DFT results

L12 MnPt3, +1.6% biaxial strain in the (110) plane / PET-OMat-S (machine-learned potential) / min. optical phonon freq. at Γ (imag. as negative): 104.6 cm^-1